Calculated properties

* cadmium tin arsenide (101) [I4̄2d] on top of cadmium tin phosphide (101) [I4̄2d], coincidence cell 3: r2SCAN+rVV10 ideal work of separation 1.52 J/m², minimum film–substrate interatomic distance 2.53 Å, interface dipole energy -0.10 eV
* titanium nitride/cadmium selenide (101̄0) metal-semiconductor junction: r²SCAN interface energy 1.40 J/m²